Task: estimate the GGA-PBEsol result for a sheet of Pb2SSe (-0.8% biaxial strain in its plane) (remark: doubtful).
Answer: electron effective mass 0.12 m_e

Q: What does GGA-PBEsol give for Cs2BaGe2Te4 [C2/m] (lattice fixed to that of Cs2BaSn2Te4)?
A: The electron effective mass is 0.26 m_e.

Task: estimate the GGA-PBEsol result for Pb2CdS2Se [Imm2] (shear strain of +0.75% between the [001] and [100] directions).
Answer: electron effective mass 0.17 m_e

Task: estimate the r²SCAN+D3(BJ) result for C22H18B2 [P21/c] (at 8 gigapascals).
Answer: electron effective mass 1.24 m_e

Q: What does r²SCAN give for MgInBr3 [Pnma]?
A: The electron effective mass is 0.54 m_e.

Task: estimate the GGA-PBEsol result for Sc3InAlN5 [R3m] (at 6 GPa).
Answer: electron effective mass 0.44 m_e

Q: What does LDA give for CH7P7O4 [Pc] (at 4.5 gigapascals) (remark: doubtful)?
A: The electron effective mass is 1.64 m_e.

Task: estimate the vdW-DF2 result for Ca2PtO4 [Cmmm] (at 12 gigapascals).
Answer: electron effective mass 1.02 m_e

Q: What does GGA-PBEsol give for Be8CoIrAl2 [P-4m2] (+1% uniaxial strain parallel to [100]) (remark: doubtful)?
A: The electron effective mass is 0.38 m_e.

Task: estimate the HSE result for Ba2LaTaO6 [R-3] (-0.5% biaxial strain in the (11-20) plane) (remark: doubtful: the cells may differ in a second way, such as a distortion that only some of them made, so their differences needn't come from the stated change).
Answer: electron effective mass 0.74 m_e

Task: estimate the HSE result for C14H14I6Sn [Cc] (at 3 GPa).
Answer: electron effective mass 0.28 m_e

Task: estimate the rev-vdW-DF2 result for ScGe2BiTe5 [P3m1] (-2% biaxial strain in the (0001) plane).
Answer: electron effective mass 1.12 m_e